With r2SCAN meta-GGA, we obtain for tungsten(V) oxide (C2/c) a mass density of 9.10 g cm⁻³, an energy above the lowest-energy combination of other phases of 71 meV/atom, a cohesive energy of the solid of 6.48 eV/atom and a density of states at the Fermi level of 0.38 per eV per atom.
Calculations on CaCdO6Se2 (P21/c) with r2SCAN meta-GGA yield a mass density of 4.82 g cm⁻³, an energy above the lowest-energy combination of other phases of 14 meV/atom and a cohesive energy of the solid of 4.09 eV/atom.